BaSrMoWO8 (I-4); GGA-PBEsol; density 5.668 g/cm³; mean distance to the nearest neighbour 1.920 Å; lattice constant a 5.505 Å; lattice constant c 12.23 Å; mean distance from the Sr site to its 8 nearest neighbours 2.626 Å
ZnTe, +1% biaxial strain in the (001) plane; GGA-PBE; density 5.381 g/cm³; mean distance to the nearest neighbour 2.684 Å; shortest distance from Zn to its first shell of neighbours 2.684 Å; longest distance from Zn to its first shell of neighbours 2.684 Å; strain normal to the (001) plane -1.074 % [experimental value: unstrained ZnTe (zincblende, F-43m): density = 5.639 g/cm³]
Cu8O2SeS (F-43m), -3% biaxial strain in the (001) plane; GGA-PBEsol; density 5.562 g/cm³; mean distance to the nearest neighbour 1.888 Å; shortest distance from O to its first shell of neighbours 1.808 Å; longest distance from O to its first shell of neighbours 1.860 Å; strain normal to the (001) plane 5.563 %
MgI2 (R-3m); PBE+D3(BJ); density 4.580 g/cm³; mean distance to the nearest neighbour 2.911 Å; lattice constant a 4.122 Å; lattice constant c 20.56 Å; mean distance from the I site to its 3 nearest neighbours 2.911 Å [experimental value: MgI2 (P-3m1): density = 4.43 g/cm³ (observed density)]